Crystal	Theory	Remark	Valence offset (film less substrate) [eV]	Conduction offset (film less substrate) [eV]
MgO (100) (Fm-3m) with a BaZrO3 (100) (Pm-3m) overlayer	r2SCAN+rVV10 with HSE06 band edges	-	-0.262	-2.28
SrO2 (001) (I4/mmm) with a ZnS (100) (F-43m) overlayer	r2SCAN+rVV10 with HSE06 band edges	-	0.958	-0.343
I-42d CdGeAs2(100) on P4/nmm TmOI(001)	r2SCAN+rVV10 with HSE06 band edges	4f levels left out	2.02	-1.54
Fm-3m MgO(100) on P63/mmc SrAgP(10-14), fit 2	r2SCAN+rVV10 with HSE06 band edges	-	-4.06	1.69
ZrSe3 (001) (P21/m) with a Ga2O3 (01-12) (R-3c) overlayer	r2SCAN+rVV10 with HSE06 band edges	-	-1.80	1.88
P21/m ZrSe3(101) on Pnnm InS(100)	r2SCAN+rVV10 with HSE06 band edges	-	0.991	0.0500
BaSnO3 (100) (Pm-3m) with a LiF (100) (Fm-3m) overlayer	r2SCAN+rVV10 with HSE06 band edges	-	-2.68	6.58
P-4m2 InGaSb2(001) [zincblende (100)] on P63/mmc BaAgP(10-10)	r2SCAN+rVV10 with HSE06 band edges	-	0.0855	-0.537